{"formula": "MgPd₂Sn", "sg": "Fm3̄m", "xc": "DFT (r2SCAN)", "colour CIELAB (L*)": 65, "colour CIELAB (a*)": 43, "colour CIELAB (b*)": 5, "colour CIELAB (C*)": 43}